Computed values

gas-phase dissociation Nb(OMe)2⁺ → Nb(OMe)⁺ + OCH3 by ωB97M-V//ωB97X-D3(BJ) (remark: not checked against measurements) => D(0 K) 4.61 eV
H⁻ + CH<sub>2</sub>Br dissociation channel of the weakly bound gas-phase adduct CH<sub>3</sub>Br⁻ by ωB97M-V//ωB97X-D3(BJ) (remark: not checked against measurements) => D(0 K) 3.96 eV
the gas-phase dissociation ZnMe(hfac)⁻ → Zn(hfac) + CH3⁻, hfac: hexafluoroacetylacetonato by ωB97M-V//ωB97X-D3(BJ) (remark: not checked against measurements) => D(0 K) 4.92 eV
gas-phase dissociation Se(OH)(OEt)⁻ → Se(OEt)⁻ + OH by ωB97M-V//ωB97X-D3(BJ) (remark: not checked against measurements) => D(0 K) 1.73 eV
gas-phase dissociation RhMe(CO)⁻ → RhMe⁻ + CO by ωB97M-V//ωB97X-D3(BJ) (remark: not checked against measurements) => D(0 K) 2.43 eV
gas-phase dissociation ZnCl(NMe2)⁻ → ZnCl⁻ + NMe2 by ωB97M-V//ωB97X-D3(BJ) (remark: not checked against measurements) => D(0 K) 1.24 eV
the gas-phase dissociation ZnEt(OSiMe3)⁺ → ZnEt⁺ + OSiMe3 by ωB97M-V//ωB97X-D3(BJ) (remark: not checked against measurements) => D(0 K) 2.81 eV
gas-phase dissociation AlF3(PMe3)⁺ (in loosely held pieces) → AlF2(PMe3)⁺ + F by ωB97M-V//ωB97X-D3(BJ) (remark: not checked against measurements) => D(0 K) 3.59 eV
gas-phase dissociation ZrMeCl2⁺ → ZrCl2 + CH3⁺ by ωB97M-V//ωB97X-D3(BJ) (remark: not checked against measurements) => D(0 K) 5.59 eV
SbHCl⁺ → SbH⁺ + Cl (gas phase) by ωB97M-V//ωB97X-D3(BJ) (remark: not checked against measurements) => D(0 K) 3.27 eV
the gas-phase dissociation tBuCOOH⁺ → tBu⁺ + HOCO, parent molecule: pivalic acid by ωB97M-V//ωB97X-D3(BJ) (remark: not checked against measurements) => D(0 K) 0.64 eV
gas-phase dissociation PtMe⁺ → Pt + CH3⁺ by ωB97M-V//ωB97X-D3(BJ) (remark: not checked against measurements; spin-contaminated; lacks the spin-orbit correction; a ground state's spin is unsure) => D(0 K) 3.91 eV
gas-phase dissociation RhMe3⁻ → RhMe2 + CH3⁻ by ωB97M-V//ωB97X-D3(BJ) (remark: not checked against measurements) => D(0 K) 2.80 eV
gas-phase dissociation Zr(OtBu)2⁻ → Zr(OtBu) + OtBu⁻ by ωB97M-V//ωB97X-D3(BJ) (remark: not checked against measurements) => D(0 K) 3.91 eV
HfF<sub>3</sub>⁺ + NH<sub>2</sub> dissociation channel of isolated HfF<sub>3</sub>(NH<sub>2</sub>)⁺ by ωB97M-V//ωB97X-D3(BJ) (remark: not checked against measurements) => D(0 K) 2.69 eV
gas-phase dissociation ZrF(NMe2)2⁺ → ZrF(NMe2)⁺ + NMe2 by ωB97M-V//ωB97X-D3(BJ) (remark: not checked against measurements) => D(0 K) 4.24 eV
F atom loss from gas-phase RuF5⁻ to give RuF4⁻ by ωB97M-V//ωB97X-D3(BJ) (remark: not checked against measurements; a ground state's spin is unsure) => D(0 K) 2.71 eV
the gas-phase dissociation SiI(OMe)⁺ → SiI + OCH3⁺ (rearranged) by ωB97M-V//ωB97X-D3(BJ) (remark: not checked against measurements) => D(0 K) 3.15 eV
gas-phase dissociation SiMe3(O2CH)⁻ → SiMe2(O2CH) + CH3⁻ by ωB97M-V//ωB97X-D3(BJ) (remark: not checked against measurements; the ion is at best metastable) => D(0 K) 3.01 eV
FeF(CO)⁺ → Fe(CO)⁺ + F (gas phase) by ωB97M-V//ωB97X-D3(BJ) (remark: not checked against measurements; unsure, as CCSD(T) disagrees) => D(0 K) 4.30 eV
dissociation of SiHCl<sub>2</sub>I⁻ into SiHCl<sub>2</sub>⁻ and I in the gas phase by ωB97M-V//ωB97X-D3(BJ) (remark: not checked against measurements) => D(0 K) 1.62 eV
gas-phase dissociation NiCp(OH)⁻ → Ni(OH)⁻ + Cp by ωB97M-V//ωB97X-D3(BJ) (remark: not checked against measurements; the double hybrid and the other functionals disagree; a ground state's spin is unsure) => D(0 K) 3.51 eV
gas-phase dissociation CuCp2⁺ (rearranged) → CuCp + Cp⁺ by ωB97M-V//ωB97X-D3(BJ) (remark: not checked against measurements) => D(0 K) 4.07 eV
the gas-phase dissociation GaMe2Et⁻ → GaMe2 + C2H5⁻ by ωB97M-V//ωB97X-D3(BJ) (remark: not checked against measurements; the ion is at best metastable) => D(0 K) 3.07 eV
gas-phase dissociation tfac⁻ → CH3C(O)CHCO + CF3⁻, parent molecule: the neutral radical of the trifluoroacetylacetonato ligand by ωB97M-V//ωB97X-D3(BJ) (remark: not checked against measurements) => D(0 K) 2.81 eV
the gas-phase dissociation PHF2⁻ → PHF + F⁻ by ωB97M-V//ωB97X-D3(BJ) (remark: not checked against measurements; the ion is at best metastable) => D(0 K) 1.90 eV
RhFCl⁺ → RhF⁺ + Cl (gas phase) by ωB97M-V//ωB97X-D3(BJ) (remark: not checked against measurements; a ground state's spin is unsure) => D(0 K) 2.00 eV
gas-phase dissociation NOI⁻ (in loosely held pieces) → NI⁻ (as loosely held pieces) + O by ωB97M-V//ωB97X-D3(BJ) (remark: not checked against measurements) => D(0 K) 6.57 eV
RhO(OH)⁺ → Rh(OH)⁺ + O (gas phase) by ωB97M-V//ωB97X-D3(BJ) (remark: not checked against measurements; unsure, as CCSD(T) disagrees; a ground state's spin is unsure) => D(0 K) 2.87 eV
unimolecular gas-phase decomposition of the rearranged CHClBr<sub>2</sub> monocation to CHClBr + Br⁺ by ωB97M-V//ωB97X-D3(BJ) (remark: not checked against measurements) => D(0 K) 4.03 eV
gas-phase dissociation InMeF⁺ → InMe + F⁺ by ωB97M-V//ωB97X-D3(BJ) (remark: not checked against measurements) => D(0 K) 13.92 eV
the gas-phase dissociation InCl3(py)⁻ → InCl2(py)⁻ (as loosely held pieces) + Cl, py: pyridine by ωB97M-V//ωB97X-D3(BJ) (remark: not checked against measurements) => D(0 K) 2.71 eV